Computed values

Calculations on Si substituting for Co at the coincidence interface of B20 CoSi(001) with N-terminated TiN(111) (substituting on the most open Co site, one antisite atom per 1.15 nm², matched at 6:15 surface cells, rotated by 0°, TiN strained by 1.5% and -2.4%) with r²SCAN (remark: not checked against measurements; an idealized interface, with no sites tried inside the TiN; r2SCAN probably overstates its magnetism; may not be fully relaxed; the host has moments that may be an artifact; the interface was relaxed in a higher electronic state) yield a segregation energy from a substitutional site in bulk CoSi (negative if bound) of -2.48 eV.